Task: estimate the r2SCAN+D3(BJ) result for SiSe2F5 (C2/m) (shear strain of +0.75% between the [100] and [010] directions).
Answer: N(E) within ~0.2 eV of EF 0.111 states/eV per atom, E_strained − E_unstrained 0.090 meV atom⁻¹ and shear component of the stress tensor 0.245 GPa

Task: estimate the DFT-r2SCAN result for the Mg-Y-Rh-Cu compound MgYRhCu (F-43m).
Answer: N(E) within ~0.2 eV of EF 0.587 states/eV per atom, mean carrier speed at the Fermi energy 5.784 10⁵ m/s, polarization-averaged intraband plasma energy 5.721 eV and direction-averaged ρλ 9.267 10⁻¹⁶ Ω m²